First-principles data

unmodified anatase TiO₂(101), reaction Ti* + HfCl4(g) → [1 Hf in Ti's place]* + TiCl4(g) at a top Ti atom (originally bonded to 5 O), 1.55 nm² surface cell / HSE06-D3(BJ)//r²SCAN+rVV10 (remark: not checked against measurements) / energy change of the conversion reaction: 0.17 eV
adsorbate-free MgO(100), reaction Mg* + SnCl4(g) → [1 Sn in Mg's place, with 2 Cl adsorbed]* + MgCl2(g) at a top Mg atom (originally bonded to 5 O), 1.41 nm² surface cell / r²SCAN+rVV10 (remark: not checked against measurements) / energy change of the conversion reaction: 0.03 eV
clean a-HfO₂, reaction Hf* + WCl6(g) → [1 W in Hf's place, with 2 Cl adsorbed]* + HfCl4(g) at a top Hf atom (originally bonded to 5 O), 1.19 nm² surface cell / RPBE//r²SCAN+rVV10 (remark: not checked against measurements; one patch of a glass that a learned potential made) / energy change of the conversion reaction: -2.82 eV
adsorbate-free NiO(100), reaction Ni* + BCl3(g) → [1 B in Ni's place, with 1 Cl adsorbed]* + NiCl2(g) at a top Ni atom (originally bonded to 5 O), 1.38 nm² surface cell / rev-vdW-DF2//r²SCAN+rVV10 (remark: not checked against measurements) / energy change of the conversion reaction: -0.28 eV
clean β-Ga₂O₃(010) surface, reaction Ga* + NbCl5(g) → [1 Nb in Ga's place, with 2 Cl adsorbed]* + GaCl3(g) at a top Ga atom (originally bonded to 3 O), 1.37 nm² surface cell / RPBE//r²SCAN+rVV10 (remark: not checked against measurements; the surface is metastable, as it has a lower form) / energy change of the conversion reaction: -4.10 eV
unmodified (-111) face of monoclinic-phase ZrO₂, reaction Zr* + NbCl5(g) → [1 Nb in Zr's place, with 1 Cl adsorbed]* + ZrCl4(g) at a top Zr atom (originally bonded to 6 O), 1.33 nm² surface cell / r²SCAN+rVV10 (remark: not checked against measurements) / energy change of the conversion reaction: -1.17 eV
adsorbate-free CaO(100), reaction Ca* + TiCl4(g) → [1 Ti in Ca's place, with 2 Cl adsorbed]* + CaCl2(g) at a top Ca atom (originally bonded to 5 O), 1.37 nm² surface cell / ωB97M-V//r²SCAN+rVV10 (remark: not checked against measurements) / energy change of the conversion reaction: -2.45 eV
clean In₂O₃(111) slab with the bixbyite structure, reaction In* + WCl6(g) → [1 W in In's place, with 3 Cl adsorbed]* + InCl3(g) at a top In atom (originally bonded to 5 O), 1.78 nm² surface cell / HSE06-D3(BJ)//r²SCAN+rVV10 (remark: not checked against measurements) / energy change of the conversion reaction: -6.03 eV
pristine wurtzite ZnO(10-10), reaction Zn* + Al(CH3)3(g) → [1 Al in Zn's place, with 1 CH3 adsorbed]* + Zn(CH3)2(g) at a top Zn atom (originally bonded to 3 O), 1.34 nm² surface cell / RPBE//r²SCAN+rVV10 (remark: not checked against measurements) / energy change of the conversion reaction: -2.57 eV
clean a-Al₂O₃, reaction Al* + SiCl4(g) → [1 Si in Al's place, with 1 Cl adsorbed]* + AlCl3(g) at a top Al atom (originally bonded to 3 O), 1.11 nm² surface cell / HSE06-D3(BJ)//r²SCAN+rVV10 (remark: not checked against measurements; one patch of a glass that a learned potential made) / energy change of the conversion reaction: -1.40 eV
unfunctionalized hexagonal La₂O₃(0001), reaction La* + B(CH3)3(g) → [1 B in La's place]* + La(CH3)3(g) at a top La atom (originally bonded to 6 O), 1.20 nm² surface cell / r²SCAN+rVV10 (remark: not checked against measurements) / energy change of the conversion reaction: 5.57 eV
bare rutile SnO2(110), reaction Sn* + TiF4(g) → [1 Ti in Sn's place]* + SnF4(g) at a top Sn atom (originally bonded to 5 O), 1.29 nm² cell / RPBE//r²SCAN+rVV10 (remark: not checked against measurements; sensitive to the slab's thickness) / energy change of the conversion reaction: 1.46 eV
clean Y₂O₃(111) slab with the bixbyite structure, reaction Y* + WCl6(g) → [1 W in Y's place, with 3 Cl adsorbed]* + YCl3(g) at a top Y atom (originally bonded to 5 O), 1.94 nm² surface cell / rev-vdW-DF2//r²SCAN+rVV10 (remark: not checked against measurements) / energy change of the conversion reaction: -6.67 eV